DFT results

We ran DD-RSH-CAM on interstitial Ba (Ba_i) in BaTeO3 (barium tellurite) [P2_1/m] (remark: further charges may be stable) and found that its (2+/1+) defect level above the top of the valence band is 4.18 eV and its (2+/1+) defect level below the bottom of the conduction band is 0.90 eV.

We ran r2SCAN with HSE06 band edges on substitutional N on the O site (N_O) in SrCa4O5 [C2/m] (site 2c at 0 0 0.5) and found that its (0/1-) defect level above the top of the valence band is 2.41 eV and its (0/1-) defect level below the bottom of the conduction band is 2.75 eV.

When a Si antisite on the N site (Si_N) in Ba5Si2N6 [P2_12_12_1] (site 4a at 0.14 0.56 0.56) is calculated with DFT-HSE06 (remark: further charges may be stable), the (3+/2+) defect level above the top of the valence band is 0.62 eV, the (3+/2+) defect level below the bottom of the conduction band is 1.86 eV, the (2+/1+) defect level above the top of the valence band is 0.99 eV, the (2+/1+) defect level below the bottom of the conduction band is 1.48 eV, the (1+/1-) defect level above the top of the valence band is 1.43 eV and the (1+/1-) defect level below the bottom of the conduction band is 1.05 eV.

When substitutional As on the N site complexed with interstitial Be (As_N–Be_i) in GaN (gallium mononitride) is calculated with DFT-HSE06 (remark: the host may rearrange around As_N–Be_i(0)), the (2+/0) defect level above the top of the valence band is 3.03 eV and the (2+/0) defect level below the bottom of the conduction band is 0.17 eV.